According to rev-vdW-DF2, Al(C2H5)3F on Al-terminated ZrAl3(110) with the ZrAl₃-type (D0₂₃) structure has a minimum bond length from adsorbed-species carbon to surface aluminum of 2.45 Å, a minimum bond length from adsorbed-species fluorine to surface aluminum of 1.82 Å, a max. Al-C bond length (adsorbate) of 2.05 Å, a length of the longest C-C bond within the adsorbed species of 1.54 Å and a d_Al–F of the adsorbed species of 1.88 Å.